{"compound": "SrPtIn5", "space_group": "P4/mmm, #123", "method": "DFT-r2SCAN", "V/N [Å^3/atom]": 24.9}
{"compound": "AsTeSe", "space_group": "C2/m, #12", "method": "r²SCAN+rVV10", "modulus of rigidity (G) [GPa]": 13.3, "Young's modulus E [GPa]": 34.2, "Poisson ratio (ν)": 0.28, "ρ [g/cm³]": 5.52, "bulk modulus (K) [GPa]": 22.3, "elastic anisotropy index Aᵁ": 2.4}